Simulation summary

HSE predicts that Ge self-diffusion along the Σ9 (221)[1-10] symmetric tilt grain boundary in diamond-cubic Ge (charge 0) (remark: not checked against measurements) has a migration barrier of the Ge vacancy (along [1-10]) of 0.44 eV, a migration barrier of the Ge vacancy (along [11-4]) of 0.70 eV, a migration barrier of the Ge self-interstitial (along [1-10]) of 0.51 eV and a migration barrier of the Ge self-interstitial (along [11-4]) of 1.18 eV.